DFT results

Crystal	Symmetry	Theory	Remark	Result
Sr6Si2NBr	Fm-3m	r2SCAN+SOC	-	spin-orbit split-off energy 0.045 eV; magnitude of the valence-band spin splitting 0.00 meV; spin-splitting parameter α of the valence band 0.00 eV Å; CB spin splitting 0.00 meV; linear spin-splitting coefficient of the conduction band 0.00 eV Å
scandium zirconium gallium carbide (ScZr2GaC)	P4/mmm	r²SCAN	-	Zr quadrupolar coupling magnitude 113 MHz; highest Zr NQR frequency 33.7 MHz; principal component of the electric field gradient at the gallium site -0.46 ×10²¹ V/m²; electric field gradient asymmetry η at the gallium nucleus 0.00; Ga quadrupolar coupling magnitude 1.89 MHz; highest Ga NQR frequency 0.946 MHz
intermetallic Y5Rh4In	P4/mmm	r²SCAN	-	unscreened plasma frequency 3.73 eV; √⟨v_F²⟩ 4.92 ×10⁵ m/s; ρ_0 × λ 19.5 ×10⁻¹⁶ Ω m²; smallest principal plasma frequency 3.65 eV; largest principal value of ω_p 3.90 eV; resistivity scaling figure of merit ρλ for the best axis 19.1 ×10⁻¹⁶ Ω m²
ScUPo3	Cmcm	r2SCAN+rVV10	-	total DOS at the Fermi energy calculated with SOC 0.16 per eV per atom
BaScZn4	P6/mmm	r²SCAN	-	formation energy per atom -0.4 eV atom⁻¹
intermetallic Sr3Pd4Ga2	C2/m	r²SCAN	-	elastic stiffness C44 30.4 GPa; elastic stiffness C55 17.2 GPa; elastic stiffness C66 20.6 GPa; elastic stiffness C15 -3.5 GPa; elastic stiffness C25 5.0 GPa; elastic stiffness C35 2.5 GPa
sodium hexafluoroindate	R-3	r²SCAN	-	electron effective mass for density of states calculations 0.62 mₑ; conduction-band effective DOS at room temperature 1.2e+19 cm^-3; energy difference between the first and second conduction bands 4.70 eV; effective mass (holes) 18 mₑ; hole DOS mass m_dh 28 mₑ; effective density of states in the valence band at room temperature 3.8e+21 cm^-3
Cs2RbCeF6	P21/c	r2SCAN+U	-	volume 24 A^3/atom
Ba6Ti5S15F	C2221	r²SCAN	-	effective mass of electrons 3.50 mₑ
gold tin antimonide (AuSnSb2)	Cmmm	r2SCAN+rVV10	-	real part of the relative permittivity at 633 nm -36; optical dielectric constant (imaginary part, 633 nm) 17
C10H14O2	P2_1	r2SCAN+rVV10 shifted to the HSE06 gap	-	refractive index n for 589 nm light polarised nearly normal to the b–c plane 1.55; b-axis refractive index at 589 nm 1.75; RI at 589 nm (9° from the c axis) 1.82
C11H17NO4	Cc	r2SCAN+rVV10	-	calculated smallest direct gap 5.16 eV
indium chromium oxide (In2Cr3O8)	C2/m	r2SCAN+U	-	N(E_F) 0.32 per eV per atom
MgRh4ZnAl2	P4/mmm	r²SCAN	-	resistivity–mean free path product along the worst axis 13.4 ×10⁻¹⁶ Ω m²
intermetallic Zr5FeBi2	Pbam	r²SCAN	-	per-atom electron population of the occupied Bi(6p) states 3.7; occupied Bi 6p band centre relative to E_F -3.65 eV
Ir3Te4S2	C2/m	r²SCAN	metallic, and in good metals electrons carry most of the heat	K/G 1.79; speed of longitudinal sound waves 4.34 km/s; v_t 2.45 km/s; Debye sound velocity v_D 2.73 km/s; T_D 292 K; κ_L,min 0.66 W/(m K)